Simulation summary

At the PBEsol Born-Oppenheimer dynamics with relativistic knock-on kinematics level, the Tl primary knock-on atom in GaSb strained by +2.5% shows a minimum electron energy for atomic displacement of 380 keV. At the PBEsol Born-Oppenheimer dynamics with relativistic knock-on kinematics level, the Cd primary knock-on atom in GaSb strained by −2.5% shows a minimum electron energy for atomic displacement of 242 keV. According to PBEsol Born-Oppenheimer dynamics with relativistic knock-on kinematics, the Tl primary knock-on atom in InP strained by −1% has a minimum electron energy for atomic displacement of 506 keV.